ordered MgTe0.2Se0.6S0.2 (R3m), temperature: 1000, phases: crystal by r²SCAN+D3 -> V_cryst (AIMD, 1000 K) 21.90 A^3/atom